Simulation summary

Compound & Case & Theory & Remark & Acid ionization constant (pK_a) at 25 °C \\
\hline
the aqueous equilibrium [Au(NH2OH)(H2O)]⁺ ⇌ [Au(NH2OH)(OH)] + H⁺ & ligand, in any protonation state: hydroxylamine & PBE0-D3(BJ)/SMD//B3LYP-D4 with no outer waters and a literature proton hydration energy & the same calculation in ωB97M-V/SMD missed its lab check; the method's mean absolute error on like measurements is 4.1 log units & 3.6 \\